Computed values

Within r2SCAN+rVV10, Ca4Sc7HfZr4AsS23 (space group P1) is found to have a volume of 23.3 Å³/atom.
Within r²SCAN, the (111) Zn9In(CN2)10 surface (space group P1) (remark: may be polar) is found to have a surface energy of 0.41 J/m2.
Within HSE06, Sr2CrWO6 (space group C2/m) (remark: the magnetic order is undecided) is found to have a net moment of 0.20 μB/atom.
GdHf3Ti8O23F (space group P1) was studied in HSE06, where its calculated least direct gap equals 4.93 eV.
Within r2SCAN+rVV10, the (210) CdTe2 surface (space group Pa-3) is found to have a surface energy of 0.43 J/m2.
Within r2SCAN+rVV10, TaWTe4 (space group Pmn21) is found to have a net moment of 0.00 μB/atom.
Within r2SCAN+rVV10, SnP2O7 (space group P212121) is found to have a net moment of 0.00 μB/atom.
Within vdW-DF-cx, ordered W0.5Mo0.5Te2 (space group Pmmn) is found to have a volume of 25.6 Å³/atom.
Ta5VS4 (space group Aem2) was studied in r²SCAN, where its density equals 10.14 g/cm³ and its cohesive energy equals 6.48 eV/atom.
ZnB4N4 (space group P31m) was studied in r²SCAN, where its density equals 2.45 g/cm³, its energy above competing phases equals 122 meV/atom and its cohesive energy equals 6.15 eV/atom.
ordered Zn2Ge0.75Si0.25O4 (space group P2) was studied in evGW0, where its calculated band gap equals 4.83 eV.
Within r²SCAN, Zn7BeTeSe7 (space group R3m) is found to have a bulk modulus of 64 GPa.
InOBr (space group Pmmn) was studied in rev-vdW-DF2, where its density equals 5.37 g/cm³ and its energy above competing phases equals -1 meV/atom.
CuPd(HCO3)(NO3)3 (space group P21) was studied in r2SCAN+U+rVV10, where its energy above competing phases equals 43 meV/atom.
Within r²SCAN, H in an interstitial position (H_i) in Sc6Ti20WC26 (space group R-3m) is found to have a binding energy of one added H atom of 1.23 eV, a volume that one added H atom takes up of -0.1 Å³ and a change of the cell's net moment with one H atom added of 0.00 μB.
Within r²SCAN, the (100) TiNb15Co16Ge12Si4 surface (space group Pm) is found to have a surface energy of 2.47 J/m2.
Nb3GaSi5 (space group Cmcm) was studied in r²SCAN, where its volume equals 15.1 Å³/atom.
Within HSEsol, MgCd4Se5 (space group I-4) is found to have a volume of 27.5 Å³/atom.
Within r2SCAN+U, α-NaVO3 (space group C2/c) is found to have a bulk modulus of 37 GPa.
Within r2SCAN+rVV10, Sr2B2N3I (space group P21) is found to have a bulk modulus of 29 GPa.
Cu3TaTe2Se2 (space group F-43m) was studied in r2SCAN+rVV10, where its net moment equals 0.00 μB/atom.
SrY3Si4 (space group Pmmn) (no spin) was studied in r²SCAN, where its volume equals 23.1 Å³/atom.
Within HSE06, BiInO3 (space group I4/m) is found to have a calculated least direct gap of 3.64 eV.
AgHg2BS4 (space group Pmn21) was studied in an optimally tuned hybrid with spin-orbit coupling, where its calculated band gap equals 1.82 eV.
Within a search for hops corrected in HSE06 (with a learned potential, which alone relaxed some or all structures), ordered CsIn0.5Ga0.5Te0.5S1.5 (space group C2/c) (ion: Cs, by: vacancy, directions: 1) is found to have a migration barrier for Cs by vacancies along the easiest path, by HSE06 of 0.42 eV.
Within the study of adsorption in BEEF-vdW (on RPBE's structures), the (110) L21 Fe2MnSi surface (slab: large) is found to have a spread of the adsorption energy of N over BEEF-vdW's ensemble of 0.29 eV, a spread of the adsorption energy of O over BEEF-vdW's ensemble of 0.18 eV and a spread of the adsorption energy of N less that of O over BEEF-vdW's ensemble of 0.25 eV.
Within r²SCAN, NaTaW3S8 (space group P63/mmc) is found to have a volume of 20.6 Å³/atom.
Within r²SCAN, V8C3O (space group P2) is found to have a volume of 10.7 Å³/atom.
2H-MoTe2 (space group P63/mmc) was studied in r2SCAN+rVV10, where its density equals 7.39 g/cm³, its energy above competing phases equals 13 meV/atom and its cohesive energy equals 3.96 eV/atom. In the lab, MoTe2 (P63/mmc) shows a density of 7.7 g/cm³ (hexagonal, 298 K) and a cohesive energy of 4.05 eV per atom (heats of formation).
Within r²SCAN, NdZnPO (space group R-3m) is found to have a density of 5.99 g/cm³ and an energy above competing phases of -93 meV/atom.
Within r2SCAN+U+rVV10, Y2Mo2O7 (space group I41/a) is found to have a shear modulus of 93 GPa and a Young's modulus of 241 GPa.
Tl2YSb4O12Cl (space group P-31c) was studied in HSE06, where its calculated band gap equals 2.24 eV.